Simulation summary

At the PBEsol level, TaMnFe (Amm2) (under uniaxial strain of -1% in the [100] direction) shows a maximum first-shell Mn–neighbour separation r_max of 2.440 angstrom and a mean strain normal to the load axis of 0.292 %.